First-principles data

With r2SCAN+rVV10, we obtain for bismuth at the selenium position in α-As$_2$Se$_3$ (Wyckoff position 4e, coordinated by 2 As at 2.45 Å on average) a Bader charge of the Bi atom (defect charge +3) of 0.88 e, a Bader charge of the Bi atom (defect charge +2) of 0.78 e, a Bader charge of the Bi atom (defect charge +1) of 0.72 e, a Bader charge of the Bi atom (defect charge 0) of 0.52 e and a Bader charge of the Bi atom (defect charge -1) of 0.34 e.

Calculations on bismuth at the antimony position in Al$_8$SbAs$_7$ [F$\bar{4}$3m] (alloy with ordered site occupancies) with DFT-r2SCAN yield a Bader charge of the Bi atom (defect charge 0) of -1.84 e.